First-principles data

compound & space group & theory & formation enthalpy [eV atom⁻¹] \\
\hline
rhombohedral ScMoP3O12 & #148 & r2SCAN & -2.5 \\